[r2SCAN+rVV10] R3m NiS(02-21) on Pnma CaSnO3(010) (remark: this method failed a lab check: work of separation): separation work = 0.990 J/m²